Computed values

Q: What does HSEsol give for SrMnSn in P4/nmm (at 2 GPa)?
A: The calculated electronic band gap is 0.17 eV.

Q: What does PBEsol0 give for monoclinic BeP2 in P21/c, monoclinic (pressurized to 5 GPa)?
A: The calculated electronic band gap is 2.32 eV.